DFT results

At the r2SCAN ΔSCF on r2SCAN+rVV10 geometries level, a surface N atom (bonded to 2 Si, and to Ta of the adsorbate; 0.2 Å below the adsorbate-free surface's top heavy atom) beside intact adsorbed TaCl5 on bare β-Si3N4 (0001) surface (surface concentration Γ = 0.67 nm⁻²) (remark: its lab check passed, but had no case like this; the surface is metastable, as it has a lower form; partly dissociated, with a bond stretched by over 18%; less sure, as electrons probably drifted into a level that the hole pulls down) shows a N 1s core-level binding energy (CLBE, from the surface's pre-adsorption vacuum level, aligned to one measured peak) of 403.51 eV, a N 1s CLS relative to the substrate component of 0.87 eV and a N 1s final-state shift vs. the substrate line of -0.55 eV.